Calculations on V_Sc^{0} in Mg2Sc6C in Fm-3m (36-atom supercell, elemental reference states) with HSE06 (remark: doubtful: it includes the strain energy of another functional's geometry) yield a formation enthalpy of 2.33 eV.
With r²SCAN+rVV10, we obtain for Cu substituting for Fe in SrFe2In3 in Cmcm (1 in 8) (remark: not the ground state) a substitutional energy of -0.59 eV.
With r2SCAN, we obtain for TaCo2Al in Fm-3m (remark: doubtful) a spin polarization around the Fermi energy of 97.74 %.
Calculations on a (10-10)-oriented film of FePt2 (~15 Å thick, outermost Fe replaced by Mn) with r2SCAN yield an E_vac − EF of 4.39 eV.
Calculations on Pd8InAl2 in C2/m with r2SCAN yield a D(E) averaged from about 0.4 eV below to about 0.4 eV above EF of 0.371 states/eV per atom.
Calculations on V_Li^{0} in LiBH4 in Ama2 (simulation box of 48 atoms) with DD-PBE0 (remark: doubtful: the run may have ended in a false, metastable or unconverged electronic or spin state) yield a calculated maximum gap around the Fermi energy of 6.436 eV and a calculated E_LUMO − E_HOMO of 0.000 eV.
With rev-vdW-DF2, we obtain for Ba_Sr in SrBiAs in C2/c (1 out of 10) (remark: doubtful: it includes the strain energy of another functional's geometry) a substitutional energy of -0.14 eV.
With PBEsol, we obtain for V_Pd^{0} in PdAu in C2/m (simulation box of 36 atoms) a D(E) averaged from about 0.4 eV below to about 0.4 eV above EF of 0.947 states/eV per atom.